Simulation summary

r²SCAN run on Na2S·5H2O (Cmcm) finished: bulk modulus K = 30 GPa